Calculated properties

Task: estimate the r²SCAN result for NiSb<sub>2</sub>Ti<sub>6</sub> (P-62m).
Answer: mean Bader basin volume (Ti) 12.8 Å³, mean Bader basin volume (Ni) 21.7 Å³ and mean Bader basin volume (Sb) 29.4 Å³